Computed values

r²SCAN+rVV10 gives tetragonal CaMgBe2Te4 [I-4] a formation energy per atom of -0.8 eV/atom.
DFT-r2SCAN predicts that orthorhombic Ti3Co4Sb3 [Imm2] has a formation energy per atom of -0.5 eV/atom.
DFT-r2SCAN predicts that trigonal Au3Ti6N4 [P-31m] (NSP calculation) has a formation energy per atom of -1.4 eV/atom.
DFT-r2SCAN predicts that tetragonal TiNbCuZnGa4 [P4/mmm] has a formation energy per atom of -0.4 eV/atom.
DFT-r2SCAN predicts that monoclinic Zr4Zn2O [C2/m] has a formation energy per atom of -1.0 eV/atom.
DFT-r2SCAN predicts that tetragonal KBa3Hf2TaO10 [P4/mmm] has a formation energy per atom of -3.4 eV/atom.
DFT-r2SCAN gives tetragonal HfPt2 [I4/mmm] a formation energy per atom of -1.1 eV/atom.
As measured, Ti6O11 (P-1) has a formation enthalpy of -5248.1 kJ/mol (298 K). DFT-r2SCAN gives monoclinic Ti6O11 [C2/m] a formation energy per atom of -3.3 eV/atom.